Calculated properties

r2SCAN gives a neutral Ti-on-Ni antisite (site 1 of 4) in Ti3MoNi4Si4 in Pm (24-atom cell, from the pure elements) a formation energy of 1.56 eV.